First-principles data

Q: What does r²SCAN+D3(BJ) give for a nanosheet of ZrSn3Se8 in P-3m1, no. 164 (2 layers)?
A: The CBM depth below vacuum is 5.80 eV.

Q: What does HSE06@PBE give for neutral Se on the Te site (site 1 of 2) in a sheet of Al8Te4SeS3 (32-atom cell) (remark: doubtful)?
A: The CBM depth below vacuum is 3.54 eV.